When tricarbonyl(trimethylenemethane)ruthenium adsorbed on a full inhibitor layer of tris(dimethylamino)(methyl)silane (bound by SiMe(NMe2)3 + H* → SiC5H15N2* + C2H7N; 0.7 per nm²) on methyl-functionalized amorphous SiO2 (model of SiOCH) with 2.8 Si-CH3/nm² and 1.4 OH/nm² (1.45 nm² cell) is calculated with r²SCAN+rVV10 (remark: not checked against measurements; one patch of a glass that a learned potential made; the slab may have a lower form), the molecular adsorption energy (negative if bound) is -0.56 eV. We ran r²SCAN+rVV10 on RuO4 adsorbed on Ru(0001) with a (2×2) overlayer of 0.25 ML O in hcp hollow sites (1.01 nm² cell) (remark: not checked against measurements; a lower, reacted state exists) and found that its molecular adsorption energy (negative if bound) is -3.78 eV.